Calculated properties

Calculations on Cs2N3Br in P4/mbm with r²SCAN+rVV10 yield a linear pressure coefficient of Eg of -83.5 meV/GPa, a calculated volumetric deformation potential of the energy gap of 1.61 eV, a calculated rate of change of the minimum vertical gap with the natural logarithm of volume of 1.61 eV and a B of 19.3 GPa.
With r²SCAN+U, we obtain for MgMnAu2O6 in C2/c a maximum spin moment within an atomic sphere of 2.48 μB.
With r2SCAN, we obtain for AcLa3O4Cl4 in Pmm2 an electron occupation of the 5d subshell per lanthanum atom of 1.2, a mean energy of the filled lanthanum 5d states measured from the valence band edge of -1.79 eV, an electron occupation of the 4f subshell per lanthanum atom of 0.2, a mean energy of the filled lanthanum 4f states measured from the valence band edge of -0.88 eV, an electron occupation of the 6d subshell per actinium atom of 1.1 and a mean energy of the filled actinium 6d states measured from the valence band edge of -1.89 eV.
Calculations on AcBrF2 in Cmcm with r2SCAN yield a principal EFG component Vzz at the Ac site of 36.9 ×10²¹ V/m², an electric field gradient asymmetry η at the actinium nucleus of 0.19, a principal EFG component Vzz at the Br site of 10.1 ×10²¹ V/m², an electric field gradient asymmetry η at the bromine nucleus of 0.95, a modulus of the bromine nuclear quadrupole coupling e²Qq/h of 75.3 MHz and a highest Br NQR frequency of 42.9 MHz.
With r2SCAN, we obtain for Ga6Ni6Ca in Immm a mean atomic volume of 13.4 Å^3/atom.
With r²SCAN+rVV10, we obtain for RhPtTe2 in R3m an average Bader volume of Pt of 20.2 Å3, an average Bader volume of Rh of 17.3 Å3 and an average Bader volume of Te of 26.2 Å3.
Calculations on Ga12PdY4 in Im-3m with r2SCAN yield an average Bader charge of Y of 1.55 e, an average Bader charge of Pd of -0.85 e and an average Bader charge of Ga of -0.45 e.
Calculations on Ir-193 Moessbauer spectrometry of IrMo3Ta6 in P21/m with r2SCAN yield an isomer shift at Ir nuclei with respect to a metallic Ir absorber of 1.23 mm/s.
Calculations on Ba6Sb2I3Cl in C2/m with r²SCAN+rVV10 yield a minimum barium–chlorine bond distance d_min of 3.27 Å, a minimum barium–antimony bond distance d_min of 3.30 Å and a minimum barium–iodine bond distance d_min of 3.57 Å.
With r²SCAN+rVV10, we obtain for HfNiTe2 in Cmce a 450 nm reflectance of 34 %, a 550 nm reflectance of 35 %, a 633 nm reflectance of 42 % and a 650 nm reflectance of 42 %.
Calculations on CrCoN2 in I-42d with r2SCAN yield an average Bader volume of Co of 10.0 Å3, an average Bader volume of Cr of 8.3 Å3 and an average Bader volume of N of 11.6 Å3.
With r2SCAN, we obtain for Zn3NiSc in Pm-3m a DOS at EF of 0.50 per eV per atom.
With HSE06, we obtain for Ni2SiO4 in Pnma a calculated smallest direct band-gap energy Eg,dir of 5.16 eV.
With r2SCAN, we obtain for InScFr2F6 in Fm-3m an effective mass of electrons of 0.84 mₑ.
With r2SCAN, we obtain for Nb4SiC2P in P-6m2 (remark: metallic, and in good metals electrons carry most of the heat) a Wiedemann–Franz electronic thermal conductivity at 300 K of 30 W/m·K, a B/G of 1.71, a longitudinal acoustic velocity of 7.66 km s⁻¹, a shear wave velocity of 4.39 km s⁻¹, a Debye velocity of 4.88 km s⁻¹, a θ_Debye of 606 K and a glass limit of κ_lat of 1.6 W/m·K.
Calculations on InCu2Mg2Sc5 in P4/mbm with r2SCAN yield an average Bader charge of Sc of 1.33 e, an average Bader charge of Mg of 0.60 e, an average Bader charge of Cu of -2.82 e and an average Bader charge of In of -2.23 e.
With r2SCAN, we obtain for Th4Pt3Au in Imm2 a mean atomic volume of 25.2 Å^3/atom.
Calculations on TbPr2Ce3N6 in C2/m with HSE06 (remark: 4f levels left out) yield a calculated energy gap of 0.00 eV.
With r²SCAN+rVV10, we obtain for GeAsTe in Pnna an average Bader volume of Ge of 19.4 Å3, an average Bader volume of As of 29.1 Å3 and an average Bader volume of Te of 39.9 Å3.
Calculations on Cu2RaO2 in I41/amd with r2SCAN yield a mean atomic volume of 17.5 Å^3/atom.
With r2SCAN, we obtain for AlBiBa2O6 in Fm-3m an elastic stiffness constant C11 of 237 GPa, an elastic stiffness constant C12 of 101 GPa and an elastic stiffness constant C44 of 116 GPa.
Calculations on Sn2CoMg2 in P21/m with r2SCAN yield a minimum cobalt–tin bond distance d_min of 2.53 Å and a minimum magnesium–cobalt bond distance d_min of 2.68 Å.
With r2SCAN, we obtain for PtNa2KO2 in Pnnm an energy above the convex hull of 49 meV atom⁻¹, a cohesive energy Ec of 3.54 eV per atom, a mass per unit volume of 4.83 g/cm^3 and a formation energy with SOC of -1.140 eV per atom.
With r²SCAN+rVV10, we obtain for ZnGeSe2 in P3m1 an average Bader volume of Zn of 14.5 Å3, an average Bader volume of Ge of 19.0 Å3 and an average Bader volume of Se of 29.5 Å3.